Formula & Theory & Remark & std. dev. of ΔE_r among sites (O vacancy filling, reactant ½Cl2, charge state 0 to +1, Fermi level at the CB minimum) [eV] & std. dev. of ΔE_r among sites (O vacancy filling, reactant ½Cl2, charge state +2 to +1, Fermi level at the CB minimum) [eV] \\
\hline
chlorine substituting for oxygen in amorphous gallium zinc oxide with Ga:Zn = 1:1 & DFT-r2SCAN & a learned potential made the glass; not checked against measurements & 0.43 & 0.47 \\